Computed values

Ru on Ga's site in zinc-blende GaP in F-43m (charge +1, no free-carrier scattering) was studied in PBEsol (partly with r2SCAN force constants) + T-matrix and Boltzmann transport (remark: the same calculation in r2SCAN missed its lab check on dopants that give free carriers; the defect's scattering is probably a little low; from a small supercell, whose images affect the defect strongly), where its threshold defect concentration (lowering the lattice thermal conductivity at 300 K by 10%) equals 2.3e+19 cm⁻³ and its threshold defect concentration (lowering the lattice thermal conductivity at 300 K by 50%) equals 3.3e+20 cm⁻³.
Within PBEsol (partly with r2SCAN force constants) + T-matrix and Boltzmann transport, Mn replacing C in 4H-SiC in P63mc (4H phase, quasicubic C site, +1 charge state, spin moment 2 μB, Mn displaced into an interstitial–vacancy-like configuration, without scattering by free carriers, direction-averaged) (remark: the same calculation in r2SCAN missed its lab check on dopants that give free carriers; the defect's scattering is probably a little low; leaves out scattering by the defect's spin or reorientation; from a small supercell, whose images affect the defect strongly) is found to have a threshold defect concentration (lowering the lattice thermal conductivity at 300 K by 10%) of 1.4e+18 cm⁻³ and a threshold defect concentration (lowering the lattice thermal conductivity at 300 K by 50%) of 3e+19 cm⁻³.